Within PET-OMat-S (machine-learned potential), V8Ir (I4/mmm) is found to have a stiffness matrix element C44 of 50.23 GPa, a ν_H of 0.362, a longitudinal wave speed c_L in a polycrystal of 5.798 km s⁻¹, a transverse acoustic velocity v_T in polycrystalline form of 2.695 km s⁻¹ and a Θ_D (elastic) of 379.8 K.

Within PET-OMat-S (machine-learned potential), NaLaIn2I6 (R3) is found to have a stiffness matrix element C44 of 4.78 GPa, a ν_H of 0.343, a longitudinal wave speed c_L in a polycrystal of 1.981 km s⁻¹, a transverse acoustic velocity v_T in polycrystalline form of 0.968 km s⁻¹ and a Θ_D (elastic) of 89.80 K.

HfNb2AlC2 (P6_3/mmc) was studied in PET-OMAD-S (machine-learned potential), where its stiffness matrix element C44 equals 138.2 GPa, its ν_H equals 0.225, its longitudinal wave speed c_L in a polycrystal equals 6.289 km s⁻¹, its transverse acoustic velocity v_T in polycrystalline form equals 3.747 km s⁻¹ and its Θ_D (elastic) equals 516.4 K.

Within PET-OMat-S (machine-learned potential), Rh5CuGa4 (P4/mmm) is found to have a stiffness matrix element C44 of 74.18 GPa, a ν_H of 0.324, a longitudinal wave speed c_L in a polycrystal of 5.154 km s⁻¹, a transverse acoustic velocity v_T in polycrystalline form of 2.632 km s⁻¹ and a Θ_D (elastic) of 365.9 K.

Ni3AuSn2 (P6/mmm) was studied in PET-OMat-S (machine-learned potential), where its stiffness matrix element C44 equals 55.27 GPa, its ν_H equals 0.321, its longitudinal wave speed c_L in a polycrystal equals 4.383 km s⁻¹, its transverse acoustic velocity v_T in polycrystalline form equals 2.251 km s⁻¹ and its Θ_D (elastic) equals 291.5 K.

Within PET-OMat-S (machine-learned potential), Ti2Mn2VNiAl2 (P-4m2) (remark: doubtful: it relaxed to a cell whose proportions differ from the given one's by over 8%) is found to have a stiffness matrix element C44 of 98.26 GPa, a ν_H of 0.278, a longitudinal wave speed c_L in a polycrystal of 5.983 km s⁻¹, a transverse acoustic velocity v_T in polycrystalline form of 3.319 km s⁻¹ and a Θ_D (elastic) of 461.8 K.

Within MACE-MPA-0 (machine-learned potential), SnAu2InBi (P3m1) is found to have a stiffness matrix element C44 of 2.51 GPa, a ν_H of 0.417, a longitudinal wave speed c_L in a polycrystal of 2.198 km s⁻¹, a transverse acoustic velocity v_T in polycrystalline form of 0.827 km s⁻¹ and a Θ_D (elastic) of 90.73 K.

TiNi4 (R-3m) was studied in PET-OMat-S (machine-learned potential), where its stiffness matrix element C44 equals 46.12 GPa, its ν_H equals 0.362, its longitudinal wave speed c_L in a polycrystal equals 5.425 km s⁻¹, its transverse acoustic velocity v_T in polycrystalline form equals 2.526 km s⁻¹ and its Θ_D (elastic) equals 372.1 K.